DFT results

formula & space group & case & method & calculated band gap [eV] \\
\hline
InGa2AlP4 & P-4m2 & +0.5% biaxial strain in the (001) plane & GGA-PBEsol & 1.3 \\
Pt3Rh & Pm-3m & at 4 GPa & r²SCAN & 0.0 \\